First-principles data

r2SCAN meta-GGA predicts that a Ga dangling bond (backed by two As and one O) with added O near the interface of Al2O3 on cation-terminated In0.5Ga0.5As(001) (0.4 Å deep in In0.5Ga0.5As, from interface 1 at its cation-terminated top (001) face bordering Al2O3) (remark: one site in one model; one charge is only metastable; a lower structure may be missing; the passivant also bonds to other atoms; includes a wider rearrangement of the stack; the same calculation in HSE06 missed its lab check) has an ε(0/-1) − E_VBM, In0.5Ga0.5As of -0.63 eV.
HSE06 hybrid DFT gives a near-interface V_As in a pseudomorphic In0.5Al0.5As/In0.5Ga0.5As(001) heterostructure (9.5 Å deep in In0.5Ga0.5As from interface 2, site coordinated by 2 Ga and 2 In) (remark: one site in one model; one charge is only metastable; the defect moves or rebonds away from this site; not converged with the cell's size; this method missed its lab check) an ε(-1/-3) − E_VBM, In0.5Ga0.5As of 1.07 eV, a depth of the (-1/-3) level below the In0.5Ga0.5As conduction band minimum of -0.56 eV, an ε(-1/-3) − E_VBM, In0.5Al0.5As of 1.29 eV, a depth of the (-1/-3) level below the In0.5Al0.5As conduction band minimum of 0.04 eV, an ε(-2/-3) − E_VBM, In0.5Ga0.5As of 0.98 eV and a depth of the (-2/-3) level below the In0.5Ga0.5As conduction band minimum of -0.47 eV.
HISS gives Ga_As near the interface of pseudomorphic In0.5Ga0.5As on InP(001) (6.7 Å deep in In0.5Ga0.5As from interface 1, site coordinated by 2 Ga and 2 In) (remark: one site in one model; the same calculation in HSE06 missed its lab check) an ε(0/-1) − E_VBM, In0.5Ga0.5As of 0.54 eV.